First-principles data

Fe2HfSe4 (space group P-3m1)
functional: r2SCAN+rVV10
ΔH_f: -0.86 eV/atom

MgIr2Zn5 (space group I4mm)
functional: r2SCAN
volumetric mass density: 10.94 g/cc
signed distance to the hull of all other phases (positive above): 42 meV atom⁻¹
atomization energy per atom: 3.21 eV/atom
total DOS at the Fermi energy: 0.30 per eV per atom